Computed values

* F₆Rb₃Sc [No. 225]: SevenNet-0 (machine-learned potential) formation energy -3.3 eV/atom
* ordered Hf₀.₅Zr₀.₅O₂ [No. 7]: PBEsol formation energy -3.6 eV/atom
* (101̄0)-oriented Al₃NbRu₆Ti₂ surface [No. 164], 11.1 Å thick layer: rev-vdW-DF2 (remark: doubtful: it includes the strain energy of another functional's geometry) surface energy 2.8 J/m2
* Ti4N3 [I4/mmm], (100) surface, 10.4 Å film: r2SCAN density of states within about 0.2 eV of the Fermi level 0.576 states/eV per atom
* β-HNSr: PET-MAD-S 1.6 (machine-learned potential) volume 14 Å³/atom
* Sc3RuPt2 [P-3m1], (10-10) surface, 7.9 Å film: r2SCAN mean distance to the nearest neighbour 2.679 Å, distance between the film's outermost nuclei 6.532 Å, shortest distance between two atoms 2.604 Å
* AlCMo₂ [No. 160]: HISS calculated band gap 0.0 eV
* AlRbS₂ [No. 5], neutral vacant S site (4-fold site), relative to the pure elements, supercell of 32 atoms: PET-OMat-S+D3(BJ) (machine-learned potential) formation energy 3.6 eV
* Hf₂N₄NbTi [No. 119], neutral vacant Hf site (site 2 of 2), cell size N_atoms = 32: MS1 density of states within about 0.4 eV of the Fermi level 0.339 states/eV per atom
* Ag₄Ti [No. 87]: EAM (force field) lowest optical phonon at the zone centre (negative if imaginary) 105.2 cm⁻¹
* (1 1 0)-oriented Ca₅GeZn₄ surface [No. 123], 5.1 Å thick layer: LDA work function 1.8 eV
* (101̄0)-oriented CuHf₆Te₂ surface [No. 189], 6.5 Å thick layer: PBEsol density of states within about 0.2 eV of the Fermi level 1.444 states/eV per atom
* TeO3 [C2/m], sheet, 1 layer: HSE06+D3 calculated smallest direct gap 4.812 eV, hole mass (harmonic mean over directions) 4.597 m_e
* (1 0 0)-oriented HKSn surface [No. 40], 11.7 Å thick layer: sX-LDA ionization energy 3.0 eV
* HgNa₂Se₄Sn [No. 82]: PET-OMAD-S (machine-learned potential) volume 30 Å³/atom
* (112̄0)-oriented AuBa₂N surface [No. 166], 18.0 Å thick layer: PBEsol ionization energy 2.6 eV
* M'-LuO₄Ta [No. 13], Hf on the Lu site, sublattice concentration 1/4: DD-r²SCANH (remark: doubtful: differences from other cells or methods may come from unequal k-meshes, smearings or other settings) largest spin moment on one atom 0.452 μB
* Cs₂Mn₃Se₄ [No. 72], Fe on the Mn site (site 1 of 2), sublattice concentration 1/12: r2SCAN (remark: not the ground state) net spin moment of the cell 59 μB, largest spin moment on one atom 4.506 μB
* KVCl6 [F-43m], neutral K vacancy, 32-atom cell, from the pure elements: MACE-MPA-0+D3(BJ) (machine-learned potential) formation energy 4.6 eV
* B2NP [Pmc21], (110) surface, 12.5 Å film: r2SCAN ionization energy 5.3 eV
* (1 0 0)-oriented BrCl₃Cs₂Sn surface [No. 107], 8.2 Å thick layer: HISS+SOC calculated band gap 3.1 eV
* B₂CoO₆Sn [No. 148], P on the O site, sublattice concentration 1/18: LDA net spin moment of the cell 7.909 μB, largest spin moment on one atom 2.559 μB
* VPt3Zn2 [P4/mmm], (101) surface, 10.7 Å film: PBEsol density of states within about 0.2 eV of the Fermi level 0.588 states/eV per atom
* SrNi2P2 [I4/mmm], (100) surface, 3.9 Å film: HSE06 (remark: doubtful: it includes the strain energy of another functional's geometry) surface energy 0.8 J/m2